First-principles data

At the HSEsol level, a neutral Ga vacancy (next to 1 In and 3 Te) in a sheet of In2GaTeSe2 (36-atom cell) (remark: doubtful) shows an ionisation energy of 5.77 eV.
According to r2SCAN, the (110) surface of FeZn (P4/mmm) (10.7 Å film) has a vacuum work function of 4.39 eV.
At the PBEsol level, HgZnSSe (Cc) shows a mass density of 6.606 g cm⁻³, an average nearest-neighbor distance of 2.412 Å, a cell length a of 8.166 Å, a unit cell dimension b of 8.164 Å, a cell parameter along the c axis of 6.970 Å and a conventional unit-cell parameter β of 125.3 degrees.
At the rVV10 level, Sb substituting for Ta (site 2 of 2) in Ta2W3S8Se2 (P1) (1 in 4) shows an energy of substitution of 4.63 eV.
At the r2SCAN+SOC level, the neutral tin vacancy (V_Sn) (site 2 of 3) in Sn₃Si₇ (Imm2) (in the tin-rich limit, using a cell of 30 atoms) (remark: doubtful: it includes the strain energy of another functional's geometry) shows a defect formation enthalpy ΔH_f of 1.17 eV.
According to r2SCAN, silver substituting for nickel (Ag_Ni) in Al₂NiCoIr₂Zr₂ (P4̄m2) (substituted fraction x = 1/4) (remark: doubtful) has a cell spin magnetic moment of 5.326 μB.
At the LDA level, Pb substituting for Al (site 1 of 6) in RuCu3Al6 (P3m1) (1 in 18) (remark: doubtful: it includes the strain energy of another functional's geometry) shows an energy of substitution of 1.81 eV.
At the PBEsol level, a neutral Ga vacancy (site 1 of 3) in Y2RuNi3Ga4 (P-4m2) (30-atom cell, from the pure elements) shows a defect formation enthalpy ΔH_f of 1.46 eV.
At the DD-r2SCANH level, carbon substituting for arsenic (C_As) in Cu₃Fr₃As₂ (R3̄m) (substituted fraction x = 1/8) shows a calculated widest band gap in the vicinity of the Fermi level of 1.561 eV, a calculated energy separation between the highest filled and lowest empty states of 1.561 eV, a cell spin magnetic moment of 1 μB and a maximum local spin moment of 0.249 μB.
According to r2SCAN+SOC, the (110) face of Cu₂PdPt (Fm3̄m) (8.4 Å thick film) (remark: doubtful) has a density of states within about 0.2 eV of the Fermi energy of 1.143 states/eV per atom.
According to r2SCAN, gold substituting for beryllium (Au_Be) in zinc-blende BeS (substituted fraction x = 1/16) has a calculated widest band gap in the vicinity of the Fermi level of 3.131 eV and a calculated energy separation between the highest filled and lowest empty states of 0.000 eV. Experiment gives undoped BeS (F-43m) a band gap of 5.5 eV.
At the HSE06 level, iridium substituting for platinum (Ir_Pt) in fluorite-type Al₂Pt (Fm3̄m) (substituted fraction x = 1/8) shows a density of states within about 0.4 eV of the Fermi energy of 0.345 states/eV per atom.
At the r2SCAN level, a nanosheet of Hf₃S₂SeTe₃ (R3) (2L) shows a conduction band minimum below the vacuum level of 4.69 eV.
According to B3LYP, V substituting for Zr in Zr2TiSe6 (P-3m1) (1 in 8) has a cell spin magnetic moment of 1 μB and a maximum local spin moment of 1.602 μB.
At the optB88-vdW level, the neutral mercury vacancy (V_Hg) (site 4 of 4) in Hg₄CdAs₂I₄ (P2₁) (44-atom supercell) shows a calculated widest band gap in the vicinity of the Fermi level of 0.748 eV and a calculated energy separation between the highest filled and lowest empty states of 0.054 eV.
At the r2SCAN level, In₄Cu₄Pd₄Zr₃Hf (P4̄3m) shows an average volume per atom of 17.1 Å^3/atom.
According to PBEsol+DMFT, Zn₁₀Au₄RhIr (Cmmm) has a largest long-lived d-shell local moment in the paramagnetic state of 0.038 μB, an instantaneous d-shell moment (maximum over sites) of 0.982 μB and a quasiparticle mass renormalization of 1.010.
At the r2SCAN level, a neutral arsenic-on-indium antisite defect (As_In) (next to 3 As and 1 P) in In₃P₂As (P6₃mc) (supercell size: 36 atoms, reference: pure elements) shows a defect formation enthalpy ΔH_f of 2.06 eV.
According to r2SCAN, a neutral Zn vacancy (site 3 of 4) in CdZnO2 (Cm) (32-atom cell) (remark: doubtful: the moment doesn't fit the electron count, so bands are partly filled on this k-mesh) has a cell spin magnetic moment of 1.871 μB and a maximum local spin moment of 0.407 μB.
According to HSE06, the (110) face of AuCsC₂ (P4/mmm) (13.4 Å thick film) has a γ_surf of 0.11 J/m^2.
According to r2SCAN, VTi₂Si₃ (Amm2) has a formation enthalpy of -0.49 eV per atom.
At the r2SCAN level, a neutral arsenic-on-mercury antisite defect (As_Hg) in SnHgAs₂ (I4̄2d) (32-atom supercell) shows a mean outward displacement of first-shell atoms from the defect site of -0.024 Å and a maximum host-atom displacement of 0.059 Å.
According to LDA, cadmium substituting for antimony (Cd_Sb) in Sb₂Se₂Te (R3̄m) (substituted fraction x = 1/14) has a calculated widest band gap in the vicinity of the Fermi level of 0.458 eV and a calculated energy separation between the highest filled and lowest empty states of 0.000 eV.
According to PBEsol, the (100) face of CuRuCaSi₂ (I4̄m2) (6.0 Å thick film) has a vacuum work function of 4.03 eV.